We ran DFT-HSE06 on LuYCsF7 (space group Amm2) and found that its calculated smallest direct gap is 8.876 eV.
When Sc3AsSe3Te3 (space group R3m) is calculated with DFT (LDA), the formation energy is -1.18 eV per atom.
We ran DFT-PBEsol on Sr2Ba4Se3Te3 (space group P-1) (remark: doubtful) and found that its mean electron effective mass is 0.37 electron masses.
When VW3 (space group Immm) is calculated with HSEsol+SOC (remark: doubtful: it includes the strain energy of another functional's geometry), the energy relative to the Fm-3m structure is 9.07 meV/atom.
We ran DFT-r2SCAN on In3AlP3As (space group Amm2) (+2.4% biaxial strain in the (010) plane) and found that its volume is 25.8 Å³ per atom.
We ran DFT-PBEsol on Cd2ZnMgTe4 (space group Cm) (ε_biax = +3% in the (010) plane) (remark: doubtful) and found that its static dielectric constant is 11.3.
We ran MACE-MPA-0 (machine-learned potential) on PbGe2 (space group C2/m) and found that its highest zone-centre vibration of the computed cell is 231.5 cm⁻¹.
When InCuY2 (space group P4/mmm) is calculated with DFT-r2SCAN, the resistivity times mean free path, ρλ (along c) is 17.20 10⁻¹⁶ Ω m².